Computed values

- infinite-layer CaCuO2, substitutional Cd impurity at the Cu site, 12.5% Cd substitution: DFT (r2SCAN) a 3.888 Å, c lattice constant 3.157 Å, ⟨dNN⟩ (dopant site, 4-fold coordination) 2.096 Å, change in cell volume per atom 2.629 %
- Eu3GaO6 in Cmc2_1, no. 36: DFT-PBEsol highest spin moment of any atom 6.045 Bohr magnetons
- 2H-niobium diselenide in P6_3/mmc, no. 194, substitutional S impurity at the Se site, 1/16 substitution: r2SCAN+D3(BJ) a 3.458 Å, c lattice constant 12.83 Å, ⟨dNN⟩ (dopant site, 3-fold coordination) 2.446 Å, change in cell volume per atom -0.657 %
- Mo3S5Se in P3m1, no. 156, substitutional Ta impurity at the Mo site (site 2 of 3), 1/12 substitution: MACE-MPA-0 (machine-learned potential) (remark: doubtful: it includes the strain energy of another functional's geometry) substitution energy -0.30 eV
- MgZn5O6 in C2/m, no. 12, neutral Mg-on-Zn antisite (site 3 of 3), 36-site supercell, all Δμ = 0 relative to the elemental phases: hybrid DFT (HSE06) formation energy -2.79 eV
- V7W2Mo2(001) surface in C2/m, no. 12, t_film = 5.7 Å: optPBE-vdW WF 4.06 eV
- Pt2CuIn4(11-20) surface in R-3m, no. 166, t_film = 4.3 Å: r2SCAN+SOC density of states N(E) averaged over approximately EF ± 0.2 eV 0.561 states/eV per atom
- Ba6Mg5Ag(100) surface in Cmmm, no. 65, t_film = 9.0 Å: r2SCAN+SOC (remark: doubtful: it includes the strain energy of another functional's geometry) γ_surf 0.45 J m⁻²